We ran rev-vdW-DF2 on AlH(CH3)2 adsorbed on Al/Sc-terminated Al3Sc(111) precovered with 2.5 (MeCp) per nm² (2.03 nm² cell) (remark: the surface itself rearranges; the layer rearranges into a higher form than its reference, and a lower one may exist; may include a further rebuilding of the surface) and found that its shortest adsorbate-to-substrate Al–Sc bond distance is 2.96 angstrom, its shortest Al(adsorbate)–Al(surface) bond length is 3.00 angstrom, its shortest adsorbate-to-substrate H–Sc bond distance is 2.00 angstrom, its longest intra-adsorbate Al-C bond length is 2.01 angstrom and its r(Al–H) within the adsorbate is 1.69 angstrom. We ran LDA on r2SCAN+rVV10 geometries on a free-standing Hf0.5Zr0.5O2 slab (parent phase: polar orthorhombic Pca21, orientation: (111), cation layers: 5) (polar axis c, Hf and Zr in alternate planes, with 1 × (O²⁻ added on the positive face and O²⁻ taken off on the negative face) per 45 Å² cell) (remark: not checked against measurements) and found that its vacuum level step across the film (positive-polarization side minus negative-polarization side) is 0.25 eV. We ran G0W0@ωB97X-D3(BJ)//ωB97X-D3(BJ) on gaseous W(C6H6) (name: (benzene)tungsten) (remark: not checked against measurements; a ground state's spin is unsure) and found that its ionisation energy of occupied level 13, counted from the highest, degenerate levels grouped is 24.1 eV and its ionisation energy of occupied level 14, counted from the highest, degenerate levels grouped is 26.8 eV. We ran HSE06 ΔSCF on r2SCAN+rVV10 geometries on an O atom (in O3Ru; bonded to Ru, and to 2 Si of the surface) of reacted RuO4 (split into O2Ru (on Ge and Si), O (on Si) and O (on Ge and Si)) on Si0.5Ge0.5(100) slab with one Si-bound OH and one Ge-bound H per dimer, alternating between the two sides of the row (coverage 0.82 per nm²) (remark: its lab check passed, but had no case like this; one random arrangement of the alloy; other products may be lower) and found that its O 1s binding energy (referenced to the vacuum level of the adsorbate-free surface, calibrated to one measured line) is 536.32 eV.